Within HISS, As on Si's site with added H near the interface of SiO2 on Si0.75Ge0.25(001) strained to Si (3.5 Å into the Si0.75Ge0.25 from interface 1) (remark: one site in one model; not checked against measurements) is found to have a binding energy (positive if bound) relative to a free H atom (charge +1 before and after) of 0.70 eV and a binding energy (positive if bound) relative to a free H atom (Fermi level at the VBM of Si0.75Ge0.25) of 0.70 eV.

Within LAK on r2SCAN geometries, an O atom (bonded to 2 Ga and 1 Zn; to 1 In, 2 Ga and 1 Zn without the defect; 2.53 Å from the defect) at an O vacancy (charge +2; the missing O was bonded to 1 Ga and 2 Zn; nearest metals Zn at 2.1 Å, Ga at 2.1 Å, Zn at 2.9 Å, In at 2.9 Å and Ga at 3.1 Å) in amorphous InGaZnO4 (cooled at 3 K/ps) (remark: such values missed their lab check; a learned potential made the glass; includes a lasting rearrangement of the glass) is found to have a quadrupole coupling C_Q of ¹⁷O of 6.31 MHz.

Within r2SCAN+rVV10//rev-vdW-DF2, the reaction Ru(chd)(CO)3* → Ru(CO)3* + chd* on Al-terminated RuAl(100) precovered with 6.2 CH3 per nm² (1.61 nm² cell, chd: 1,3-cyclohexadiene) (remark: the same calculation in rev-vdW-DF2 missed its lab check on clean surfaces' barriers; the clean surface's value is doubtful; DFT didn't follow the whole path; it binds differently on the clean surface) is found to have an energy of the transition state less that on the clean surface, both relative to the gas of 0.61 eV.

Within PBEsol, the band of the Mo-N stretch of N bonded to Mo and Si (mixed with the twist of NH2 bonded to two Si; Si-N stretch of N bonded to Mo and Si; one mode per cell) at the reacting site after the step N-H* + MoCl5 → N-MoCl4* + HCl on β-Si3N4(0001) functionalized with NH2 at 6.0/nm² and NH at 6.0/nm² (1.5 nm² supercell) (remark: such values missed their lab check in r2SCAN+rVV10; other bonds also changed, which the equation doesn't show; the product may have lower forms) is found to have a harmonic wavenumber of 1059 cm-1.

A titanium-on-hafnium substitution adjacent to an aluminum-on-hafnium substitution in hafnium zirconium oxide (HfZrO4) (space group #7) (polar orthorhombic polymorph, (001) planes occupied alternately by hafnium and zirconium, defect with net charge -2, electron spin 1/2 and symmetry close to C1) was studied in DD-PBE0 on HSE06 geometries, where its net spin on all the Al atoms equals 0.00 electrons, its net spin on all the Hf atoms equals 0.01 electrons, its net spin on all the O atoms equals 0.08 electrons, its net spin on all the Ti atoms equals 0.89 electrons and its net spin on all the Zr atoms equals 0.02 electrons.

Be_i at the mixed-type threading dislocation (b = a+c) in aluminum nitride (AlN) (space group #186) (1/3⟨11-23⟩ dislocation on (1-100), line parallel to [0001], energetically preferred core among those found, defect–defect distance along the line 10.0 Å) was studied in HSE06 on r2SCAN geometries (remark: the same calculation in r2SCAN missed its lab check in Si; the core shifts or is rebuilt, so it depends on the defects' spacing; may not be converged with the cell's size), where its binding energy to the dislocation (positive if they attract, Fermi level 1.35 eV above the valence band) equals 3.47 eV and its binding energy to the dislocation (positive if they attract, Fermi level 4.15 eV above the valence band) equals 6.71 eV.

The band of the O-H stretch of hydrogen-bonded OH bonded to three La (one mode per cell) at the reacting site after the step O-H* + O-HfCl3* → (O)2HfCl2* + HCl (earlier: HfCl4 binds at O-H and loses Cl as HCl) on hydroxylated (0001) surface of hexagonal La2O3 with 10.0 OH groups per square nanometer (1.2 nm² supercell) was studied in PBEsol (remark: such values missed their lab check in r2SCAN+rVV10; one of several forms of this termination; the product may have lower forms), where its harmonic wavenumber equals 3229 cm-1.

Ru-doped Σ9 (114)[1-10] symmetric tilt grain boundary of fcc Cu (A = 1.08 nm² per solute) was studied in RPBE (remark: only its sign in r2SCAN was checked against measurements), where its Rice-Wang change in the work of separation per solute atom (negative if embrittling) (solute at its most stable site on either fracture surface) equals 0.40 eV.

Zr lattice sites left vacant at random in zirconium silicide (Zr2Si) (space group #140) (defect site fraction 6.2/100 overall, 9% on Zr sites, spin-polarized with FM initial guess) was studied in r2SCAN on PBEsol geometries (remark: from only one cell; not fully relaxed; this functional tends to overestimate metals' moments; relaxed without spin), where its mean size of an atom's magnetic moment equals 0.04 μB and its largest size of an atom's magnetic moment equals 0.29 μB.

Se on As's site next to a vacancy of Ga in zinc-blende GaAs (space group F-43m) (charge -1, spin 1/2, about Cs symmetry, nucleus: As with 4 Ga at 2.45 to 2.47 Å, 4.16 Å from the atom with the most spin, mean of 2 alike) was studied in PBEsol on HSE06 geometries (remark: probably depends on the cell's size), where its net spin on the atom (in its Voronoi cell) equals 0.021 electrons.

A scandium-on-silicon substitution adjacent to a phosphorus-on-carbon substitution in 4H-SiC (4H polytype, charge 0, C3v symmetry, atom: the defect's P, with 3 Si and 1 Sc as neighbours) was studied in r2SCAN, where its single-atom (Einstein) wavenumber (stiffest axis, with all other atoms held) equals 464 cm-1, its single-atom (Einstein) wavenumber (middle axis, with all other atoms held) equals 462 cm-1 and its single-atom (Einstein) wavenumber (softest axis, with all other atoms held) equals 437 cm-1.

A Hf atom (bonded to 1 N at 2.06 Å and 5 O at 2.09 to 2.41 Å; bonded to the added N; 2.9 Å into the monoclinic HfO2(001) from the electrode's outer plane) at N on O's site (1.7 Å into the monoclinic HfO2(001) from the electrode's outer plane) in a stack of monoclinic-phase HfO2(001) capacitor with Ti3AlC(001) electrodes was studied in PBEsol ΔSCF on r2SCAN geometries (remark: atoms' shifts narrowly missed their lab check; one small model of the interface; atoms move off their sites; the stack's own moments are left out; a final state screened by an electron from the metal, up to 1 eV under the poorly screened one; the oxide's binding energies are probably too high), where its difference of the Hf 4f binding energy from that of gaseous HfF4 (the solid's counted from the Fermi level, and the gas's from the vacuum level) equals -8.92 eV.

Ni(CO)4 adsorbed on Ni-terminated δ-Ni2Si(100) (axes b < a < c) precovered with 7.6 H per nm² (1.05 nm² surface supercell) was studied in optB88-vdW//rev-vdW-DF2 (remark: the same calculation in rev-vdW-DF2 missed its lab check on clean surfaces; the layer rearranges into a higher form than its reference, and a lower one may exist; an adsorbed state may be short-lived; it may split as it lands), where its adsorption energy (negative if bound) equals -1.95 eV and its change in adsorption energy from the clean surface (positive if weaker) equals 0.14 eV.

Within HSE06 (relaxed in HSE06), interstitial H in amorphous In-Hf-Zn oxide (In:Hf:Zn = 3:1:2) (145-atom sample no. 3, Fermi level at the conduction band minimum, against ½H2) (remark: a learned potential made the glass; the activation energy is too high, to judge by measurements on In-Ga-Zn oxides) is found to have a lowest formation energy plus long-range migration barrier (charge +1) of 0.35 eV.

Within r2SCAN ΔSCF, an oxygen vacancy adjacent to a phosphorus-on-germanium substitution in α-quartz GeO2 (space group #152) (charge -1, atom: P with 4 O at 1.48 to 1.59 Å, part of the defect) (remark: such values missed their lab check, which had only other elements) is found to have a core-level P 2p binding-energy shift (relative to P on Ge's site at charge +1) of -2.19 eV, an initial-state part of the P 2p shift (relative to P on Ge's site at charge +1) of -2.14 eV and a final-state (screening) part of the P 2p shift (relative to P on Ge's site at charge +1) of -0.05 eV.

An In atom (bonded to 6 O; to 7 O without the defect; 2.39 Å from the defect) at interstitial H (charge +1; as a hydroxyl; nearest metals Zn at 2.3 Å, In at 2.4 Å, Ga at 2.6 Å, In at 2.6 Å and Ga at 2.8 Å) in amorphous InGaZnO_x (In/Ga/Zn molar ratio 1/2/1) was studied in LAK on r2SCAN geometries (remark: such values missed their lab check, which had only other elements; a learned potential made the glass), where its quadrupole coupling C_Q of ¹¹⁵In equals -114 MHz.